DFT results

crystal; symmetry; method; Rh–Rh nearest-neighbor distance [Å]; nearest-neighbour Y–Rh distance [Å]; nearest-neighbour Sr–Rh distance [Å]
rhombohedral Sr2YRh9; R-3m; r²SCAN; 2.57; 3.06; 3.12